Calculated properties

a single Cu adatom on α-cristobalite SiO2(101) with 2.4 OSiMe3 and 2.4 OH per nm² (unreacted with the surface) was studied in DFT-PBEsol (remark: the same calculation in r2SCAN+rVV10 missed its lab check; an atom lies within the surface), where its binding energy against the free atom (positive if bound) equals 0.57 eV. a single Rh adatom on Si(111), with one CH3 on each top Si atom (unreacted with the surface) was studied in rev-vdW-DF2 (remark: the same calculation in r2SCAN+rVV10 missed its lab check; may include a change of the surface itself; an atom lies within the surface), where its binding energy against the free atom (positive if bound) equals 4.91 eV. Rh/WC(0001) (W-terminated, clean), single adatom (unreacted with the surface) was studied in r2SCAN+rVV10 (remark: this method missed its lab check), where its binding energy against the free atom (positive if bound) equals 5.87 eV. Within r2SCAN+rVV10, a single Rh adatom on bare α-MoO3(010) (unreacted with the surface) (remark: this method missed its lab check) is found to have a binding energy against the free atom (positive if bound) of 3.49 eV. Within RPBE, an isolated Ag adatom on clean, distorted cubic TaN(100) (unreacted with the surface) (remark: the same calculation in r2SCAN+rVV10 missed its lab check; a soft, vacancy-free slab, unlike the real crystal) is found to have a binding energy against the free atom (positive if bound) of 1.32 eV. Within DFT-PBEsol, a Ta adatom on Cu(100) (unreacted with the surface) (remark: the same calculation in r2SCAN+rVV10 missed its lab check) is found to have a binding energy against the free atom (positive if bound) of 5.26 eV. an adsorbed Re monomer on graphene (unreacted with the surface) was studied in DFT-PBEsol (remark: the same calculation in r2SCAN+rVV10 missed its lab check), where its binding energy against the free atom (positive if bound) equals 0.09 eV. an adsorbed Ni monomer on clean HfO2(-111) (monoclinic phase) (unreacted with the surface) was studied in DFT-PBEsol (remark: the same calculation in r2SCAN+rVV10 missed its lab check; rests on an intact structure that is metastable against reacting with the surface), where its binding energy against the free atom (positive if bound) equals 2.40 eV. Within r2SCAN+rVV10, a single cobalt adatom on a bare TiC(100) surface (unreacted with the surface) (remark: this method missed its lab check) is found to have a binding energy against the free atom (positive if bound) of 2.96 eV. Within DFT-PBEsol, Ag/TiN(111) (Ti-terminated, clean), single adatom (unreacted with the surface) (remark: the same calculation in r2SCAN+rVV10 missed its lab check; the slab's magnetism may be an artefact) is found to have a binding energy against the free atom (positive if bound) of 3.27 eV. Within HSE06+D3(BJ)//r2SCAN+rVV10, a single adatom of Ir on a one-layer-thick MoS2 sheet (unreacted with the surface) (remark: the same calculation in r2SCAN+rVV10 missed its lab check) is found to have a binding energy against the free atom (positive if bound) of 3.08 eV. Within r2SCAN+rVV10, a Ti adatom on W(110) (unreacted with the surface) (remark: this method missed its lab check) is found to have a binding energy against the free atom (positive if bound) of 5.14 eV. Within DFT-PBEsol, a single Ag adatom on 4H-SiC(0001), with one H on each top Si atom (unreacted with the surface) (remark: the same calculation in r2SCAN+rVV10 missed its lab check) is found to have a binding energy against the free atom (positive if bound) of 0.40 eV. Within RPBE, a single Sb adatom on bare NiSi(010), in the setting Pnma, whose b is the shortest axis (including any reaction with the surface) (remark: the same calculation in r2SCAN+rVV10 missed its lab check; may include a change of the surface itself; it reacts with the surface, and a lower structure may well be missing; the thin slab distorts; the surface is metastable, as it has a lower form) is found to have a binding energy against the free atom (positive if bound) of 3.14 eV. Within rev-vdW-DF2, a single Pt adatom on monolayer 1T-SnS2 (including any reaction with the surface) (remark: the same calculation in r2SCAN+rVV10 missed its lab check; it reacts with the surface, and a lower structure may well be missing; the program warned about an electronic state) is found to have a binding energy against the free atom (positive if bound) of 5.06 eV. Within HSE06+D3(BJ)//r2SCAN+rVV10, a single W adatom on monolayer WS2 (unreacted with the surface) (remark: the same calculation in r2SCAN+rVV10 missed its lab check) is found to have a binding energy against the free atom (positive if bound) of 1.57 eV.